Computed values

[r2SCAN-D4/SMD//B3LYP-D4] the aqueous cleavage of the Si-O bond of Si(OH)3-OH by OH⁻, 2 further explicit waters, etchant at 1 mol/L, associative path (remark: this method missed its lab check): G_rel of the reactant complex (RC) at 25 °C, with the infinitely separated reactants set to zero = -21.9 kJ/mol, Gibbs free energy change at 25 °C from the separated reactants to transition state 1 (Si-O bond-forming step) = 25.0 kJ/mol, Gibbs free energy change for forming the intermediate adduct from the separated reactants at 25 °C = 4.0 kJ/mol, ΔG_TS2 relative to the free reactants (Si-O breaking, T = 25 °C) = 26.1 kJ/mol, free energy of the product complex with respect to the isolated reactants at 25 °C = -25.1 kJ/mol
[ωB97M-V/SMD//B3LYP-D4] reaction in water in which H2O2 oxidizes the Si–H bond of Si(SiH3)3–H (a molecular model of silicon), oxidation in a single elementary step, 1 molar etchant, 3 more waters included explicitly (remark: this method missed its lab check): G_rel of the reactant complex (RC) at 25 °C, with the infinitely separated reactants set to zero = 28.2 kJ/mol, ΔG‡ relative to separated reactants (Si-O and H-O forming, Si-H and O-O breaking, 25 °C) = 147.4 kJ/mol, free energy of the product complex with respect to the isolated reactants at 25 °C = -376.8 kJ/mol
[PBE0-D3(BJ)/SMD//B3LYP-D4] NH3-assisted hydrolysis of the Si–O bond in the SiO2 cluster model Si(OSiH3)3-OSiH3 in aqueous solution, with 3 extra explicit water molecules and 1 M etchant, via an associative route (remark: this method missed its lab check): G_rel of the reactant complex (RC) at 25 °C, with the infinitely separated reactants set to zero = 35.7 kJ/mol, first transition-state free energy with respect to infinitely separated reactants (silicon–oxygen bond formation and hydrogen transfer, 25 °C) = 71.7 kJ/mol, Gibbs free energy change for forming the intermediate adduct from the separated reactants at 25 °C = 34.0 kJ/mol, ΔG_TS2 relative to the free reactants (Si-O breaking, T = 25 °C) = 67.6 kJ/mol, free energy of the product complex with respect to the isolated reactants at 25 °C = 9.5 kJ/mol
[DLPNO-CCSD(T)/CBS//B3LYP-D4 plus ωB97M-V/SMD solvation] Si(SiH3)3-H + HF (Si-H cleavage in water, Si cluster model), with 4 extra explicit water molecules and 1 M etchant, via an associative route (remark: this method missed its lab check): G_rel of the reactant complex (RC) at 25 °C, with the infinitely separated reactants set to zero = 32.8 kJ/mol, Gibbs free energy change for forming the intermediate adduct from the separated reactants at 25 °C = 98.8 kJ/mol, G(TS2) − G(separated reactants) for the Si–H bond-breaking and H-transfer step at 25 °C = 106.6 kJ/mol, free energy of the product complex with respect to the isolated reactants at 25 °C = -14.9 kJ/mol
[PBE0-D3(BJ)/SMD//B3LYP-D4] hydrolytic Si–Cl bond cleavage by aqueous acid (H3O⁺) in the Si(SiH3)3–Cl cluster model of halogen-etched Si, with 2 extra explicit water molecules and 1 M etchant, via an associative route (remark: this method missed its lab check; probably too high, as the hydronium must stay beside the bond): G_rel of the reactant complex (RC) at 25 °C, with the infinitely separated reactants set to zero = 30.2 kJ/mol, Gibbs free energy change for forming the intermediate adduct from the separated reactants at 25 °C = 76.4 kJ/mol, free energy of the product complex with respect to the isolated reactants at 25 °C = 69.8 kJ/mol
[ωB97M-V/C-PCM//B3LYP-D4] NH3-mediated Si–O bond scission in the SiO2 model cluster Si(OSiH3)3-OH in water, with 3 extra explicit water molecules and 1 M etchant, via an associative route (remark: this method missed its lab check): G_rel of the reactant complex (RC) at 25 °C, with the infinitely separated reactants set to zero = 28.7 kJ/mol, relative Gibbs energy of TS2 (2 H transfers, 25 °C, separated reactants = 0) = 140.7 kJ/mol, relative Gibbs energy of the adduct INT2 (25 °C, separated reactants as zero) = 137.3 kJ/mol, relative Gibbs energy of the third transition state (hydrogen transfer, 25 °C, separated reactants = 0) = 140.2 kJ/mol
[LC-ωPBE-D3(BJ)/SMD//B3LYP-D4] Si-Cl scission by OH⁻ (aq., Si(SiH3)3-Cl cluster for post-halogen-etch Si), 6 extra explicit H2O, [etchant] = 1 M, direct route, no adduct (remark: this method missed its lab check): G_rel of the reactant complex (RC) at 25 °C, with the infinitely separated reactants set to zero = 27.4 kJ/mol, free energy of the product complex with respect to the isolated reactants at 25 °C = -69.4 kJ/mol
[LC-ωPBE-D3(BJ)/SMD//B3LYP-D4] the aqueous oxidation of the Ge-Ge bond of Ge(OH)3-GeH3 (a cluster model of germanium) by peracetic acid with HF, 3 further explicit waters, etchant at 1 mol/L, its parts already together, multistep oxidation (remark: this method missed its lab check): G_rel of the reactant complex (RC) at 25 °C, with the infinitely separated reactants set to zero = 16.3 kJ/mol, Gibbs free energy change at 25 °C from the separated reactants to transition state 1 (Ge-F bond-forming step) = 53.9 kJ/mol, ΔG(INT1, adduct) at 25 °C relative to separated reactants = 14.8 kJ/mol, relative Gibbs energy of TS2 (3 H transfers, 25 °C, separated reactants = 0) = 63.7 kJ/mol, relative Gibbs energy of the adduct INT2 (25 °C, separated reactants as zero) = 58.9 kJ/mol, TS3 free energy referenced to the free reactants (Ge-O bond making, 25 °C) = 91.8 kJ/mol
[LC-ωPBE-D3(BJ)/SMD//B3LYP-D4] the aqueous cleavage of the Si-O bond of SiF2-O in the ring SiF2O(SiH2O) (a cluster model of strained SiO2) by water (helped by H3PO4), 3 further explicit waters, etchant at 1 mol/L, associative path (remark: this method missed its lab check): G_rel of the reactant complex (RC) at 25 °C, with the infinitely separated reactants set to zero = 28.3 kJ/mol, Gibbs free energy change for forming the intermediate adduct from the separated reactants at 25 °C = -33.9 kJ/mol, free energy of the product complex with respect to the isolated reactants at 25 °C = -106.9 kJ/mol
[DLPNO-CCSD(T)/CBS//B3LYP-D4 plus ωB97M-V/SMD solvation] aqueous B-O bond cleavage of [B(OH)3-OSiH3]⁻ (borosilicate glass cluster model) by HF, reactants plus 3 explicit H2O, etchant conc. 1 M, dissociative mechanism (remark: this method missed its lab check): G_rel of the reactant complex (RC) at 25 °C, with the infinitely separated reactants set to zero = 5.1 kJ/mol, first transition-state Gibbs energy relative to separated reactants for B–O bond breaking at 25 °C = 25.6 kJ/mol, G(intermediate) − G(separated reactants) at 25 °C (bond cleaved, no new bond in its place) = -23.1 kJ/mol, G(TS2) − ΣG(isolated reactants) for the B–F bond-forming step at 25 °C = 12.9 kJ/mol, free energy of the product complex with respect to the isolated reactants at 25 °C = -10.7 kJ/mol
[ωB97M-V/SMD//B3LYP-D4] H3PO4-assisted hydrolysis of the Si–Ge bond in the SiGe cluster model SiH(OH)2-GeH3 in aqueous solution, with 3 extra explicit water molecules and 1 M etchant, via an associative route (remark: this method missed its lab check): G_rel of the reactant complex (RC) at 25 °C, with the infinitely separated reactants set to zero = 21.6 kJ/mol, ΔG(INT1, adduct) at 25 °C relative to separated reactants = 83.2 kJ/mol, ΔG_TS2 relative to the free reactants (Si-Ge breaking, T = 25 °C) = 87.2 kJ/mol, relative Gibbs energy ΔG of INT2 (bond cleaved, incoming group bound to the central atom, 25 °C, separated reactants as zero) = 63.2 kJ/mol, free energy of the product complex with respect to the isolated reactants at 25 °C = -78.7 kJ/mol
[LC-ωPBE-D3(BJ)/SMD//B3LYP-D4] acidic hydrolytic cleavage of the Y-O bond joining Y(OH)2(H2O) and OSi(OH)3 by H3O⁺ in aqueous solution, as a cluster model of yttrium silicate, hydrolysis reaction, 3 additional explicit waters, etchant concentration 1 mol/L (remark: this method missed its lab check; includes the metal's uptake of water; the metal may hold too few waters; forms with a further bridge, which can be much lower, were left out): G_rel of the reactant complex (RC) at 25 °C, with the infinitely separated reactants set to zero = -93.7 kJ/mol, free energy of the product complex with respect to the isolated reactants at 25 °C = -78.7 kJ/mol